First-principles data

Compound & Symmetry & Case & Functional & Remark & Phonon frequency at 50% thermal conductivity accumulation [THz] & Phonon mean free path at 50% cumulative thermal conductivity [nm] \\
\hline
4H-SiC & P6₃mc & B replacing Si, 4H polytype, hexagonal (h) Si site, charge -1, no free-carrier scattering, 1e20 defects/cm³, 300 K, relaxation-time approximation & HSE06 (partly with r²SCAN force constants) + T-matrix and Boltzmann transport & the same calculation in r2SCAN missed its lab check on dopants that give free carriers; the defect's scattering is probably a little low & 4.4 & 1100 \\